Calculated properties

formula  symmetry  system  functional  remark  result
MeCp adsorbed on Ir(111)  -  -  RPBE//rev-vdW-DF2  the same calculation in rev-vdW-DF2 missed its lab check  formation energy ΔEf with respect to gaseous CH4 and H2 6.44 eV
SiH3SiH2* on Si-terminated CoSi2(111)  -  -  rev-vdW-DF2  this method missed its lab check; a bond is so stretched that an adsorbate may be little more than its pieces  formation energy ΔEf with respect to gaseous SiH4 and H2 -1.31 eV
Hf(HCl)(NH2)Cl2(ads) on HfN(100) with Hf/N termination  -  -  optB88-vdW//rev-vdW-DF2  the same calculation in rev-vdW-DF2 missed its lab check; the program warned about an electronic state  formation energy relative to Hf(s), HCl(g), NH3(g) and H2(g) -6.63 eV
interstitial O in amorphous InGaZnO4 of low density (5.24 g/cm³)  -  at a site where it rests at charge 0 as a peroxide ion, with O bonded to Zn at 1.96 Å, Zn at 2.10 Å, In at 2.23 Å, and O bonded to Zn at 2.01 Å, In at 2.32 Å, Fermi level at the conduction band minimum, against ½O2  r2SCAN  a learned potential made the glass; not checked against measurements, and a related check on crystals missed; a single hole may be bound too weakly; one site in one model  E_form, charge state -1 0.02 eV
CH3CH(C)NCHCNC(CH)CH2(ads) on Ni(111)  -  -  rev-vdW-DF2  this method missed its lab check  formation energy taking CH4(g), NH3(g) and H2(g) as reference states 9.83 eV
fluorine interstitial (F_i) in amorphous In-Ga oxide with In:Ga = 1:2  -  fluoride site in the -1 state, F bound to 2 In (2.11, 2.13 Å), EF at the CB edge, ref. ½F2  r2SCAN  a learned potential made the glass; not checked against measurements; one site in one model; includes a lasting rearrangement of the glass  E_form, charge state -1 -3.25 eV
F on O's site in amorphous Ga-Zn oxide (Ga:Zn = 1:2)  -  at an O site originally bonded to Zn at 1.90 Å, Zn at 1.92 Å, Zn at 1.95 Å, Zn at 2.04 Å, Fermi level at the conduction band minimum, against ½F2 and ½O2  HSE06 (relaxed in HSE06)  a learned potential made the glass; not checked against measurements; one site in one model; the ion has left its site, so it's more like an interstitial near a neutral vacancy  E_form, charge state -1 0.02 eV
oxygen interstitial (O_i) in the vicinity of the bixbyite In2O3(001)–amorphous Al2O3 interface  -  1.9 Å into the amorphous Al2O3 from interface 2, bonded to 2 Al + 1 In at charge +2, bonded to 4 Al at charge -2, Fermi level at the VBM of bixbyite In2O3, against O2 molecules  r2SCAN  one site in one model; the defect moves or rebonds away from this site; its depth differs with its charge; not checked against measurements  E_form(q = +1) 0.73 eV; E_form(q = -1) 2.61 eV
moly disilicide (MoSi2)  I4/mmm, tetragonal  neutral vacancy on the Mo sublattice, rich conditions defined by equilibrium with the elemental solids or by vacancy formation energies falling to zero, other intermetallic or compound phases disregarded  RPBE on r2SCAN geometries  not checked against measurements; may not be converged with the cell's size  energy of formation at Mo-rich chemical potentials 3.58 eV; energy of formation at Si-rich chemical potentials 2.20 eV
CH2CH2OH adsorbed on Ru(0001) precovered with 1.3 PhEt per nm²  -  1.59 nm² cell, PhEt: ethylbenzene  RPBE//rev-vdW-DF2  the same calculation in rev-vdW-DF2 missed its lab check on clean surfaces  formation energy taking CH4(g), H2O(g) and H2(g) as reference states 2.82 eV
CH3N(CH3)CCH2(ads) on NiAl(110) with Al/Ni termination  -  -  rev-vdW-DF2  this method missed its lab check  formation energy taking CH4(g), NH3(g) and H2(g) as reference states 3.86 eV
CHNH* on Al-terminated Al3Ti(110)  -  -  RPBE//rev-vdW-DF2  the same calculation in rev-vdW-DF2 missed its lab check  formation energy taking CH4(g), NH3(g) and H2(g) as reference states 2.07 eV